optB88-vdW//r2SCAN+rVV10 predicts that the reaction HfCp(NMe2)3 → Hf(C5H5)(NMe2)2* + NMe2* (HfCp(NMe2)3 = (cyclopentadienyl)tris(dimethylamido)hafnium) on Ru(0001)-(2×2)-O (0.25 ML, hcp sites) (1.01 nm² cell) (remark: not checked against measurements) has a reaction energy (from the separated reactants to the adsorbed products, with the surface annealed) of -2.54 eV. transition-state theory on rev-vdW-DF2//r2SCAN+rVV10 gives the reaction Mn(iPr-amd)2 → Mn(iPr-amd)* + iPr-amd* (Mn(iPr-amd)2 = bis(N,N'-diisopropylacetamidinato)manganese) at a full inhibitor layer of aniline (bound by aniline → C6H6N* + ½ H2; 4.5 per nm²) on bare TiN(100) (1.78 nm² cell, gas at 10 Pa) (remark: not checked against measurements; a structure isn't fully relaxed; a surface atom is drawn up, over an unknown barrier; from a constrained structure, not a true saddle; with estimated vibrations) a log10 of the rate constant of the reaction from the adsorbed state in s⁻¹ (250 °C) of -61.9.